First-principles data

A F-on-O substitution (site 2 of 4) in ZnSc2O4 (R3m) (1 in 16) was studied in LDA (remark: doubtful: it includes the strain energy of another functional's geometry), where its substitution energy equals 1.56 eV. Pt substituting for Cu in Ti3Cu2Al (P4/mmm) (1 in 8) was studied in HSE06, where its substitution energy equals -2.10 eV. Within r²SCAN, VTaSi2As2 (P4mm) is found to have a density of states within about 0.4 eV of the Fermi level of 0.251 states/eV per atom. The (10-11) surface plane of WV4 (R-3m) (10.6 Å film) was studied in LDA, where its work function equals 3.98 eV. Within HSE06, a neutral Pt interstitial in Ga4InPt3La2 (P-4m2) (30-atom cell) is found to have a density of states within about 0.4 eV of the Fermi level of 0.408 states/eV per atom. RhMo4V5 (P4/mmm) was studied in r²SCAN+rVV10, where its density of states within about 0.2 eV of the Fermi level equals 0.725 states/eV per atom. Within HISS, the (101) surface plane of Ga4V2Ca (I4/mmm) (8.1 Å film) is found to have a density of states within about 0.2 eV of the Fermi level of 0.343 states/eV per atom. A neutral Co monovacancy (next to 1 Pd and 6 Te) in NiPdCo2Te6 (R3) (30-atom cell) was studied in SG4, where its density of states within about 0.4 eV of the Fermi level equals 0.654 states/eV per atom. Within HSE06, BiCs4SbO5 (Cm) (remark: doubtful) is found to have a hole mass (harmonic mean over directions) of 2.695 m_e. Within HSE06, the (110) surface plane of Zn2CdRb2O4 (C2/m) (6.5 Å film) (remark: doubtful: the cells may differ in a second way, such as a distortion that only some of them made, so their differences needn't come from the stated change) is found to have a calculated smallest direct gap of 3.089 eV. Within r²SCAN, a neutral As monovacancy (site 1 of 4) in In3PAs2 (P3m1) (48-atom cell) (remark: doubtful: the moment doesn't fit the electron count, so bands are partly filled on this k-mesh) is found to have a calculated gap between filled and empty levels of 0.000 eV. An Ag-on-Cu substitution in CuYbSb (P63/mmc) (1 in 8) was studied in r²SCAN+SOC (remark: doubtful), where its density of states within about 0.4 eV of the Fermi level equals 3.505 states/eV per atom. Within HSE06, the (11-20) surface of KMnVF6 (P312) (8.2 Å film) is found to have a largest spin moment on one atom of 4.446 μB. Within HSE06, Cd substituting for Fe in MnFe2ZnN (P4/mmm) (1 in 12) is found to have a net spin moment of the cell of 46.36 μB and a largest spin moment on one atom of 3.451 μB. Within HSE06, a neutral Pd monovacancy in PdCoO3 (R-3) (40-atom cell) is found to have a density of states within about 0.4 eV of the Fermi level of 0.393 states/eV per atom. Ga substituting for Al in Hf4NiAl (I422) (1 in 4) was studied in r²SCAN, where its density of states within about 0.4 eV of the Fermi level equals 1.046 states/eV per atom.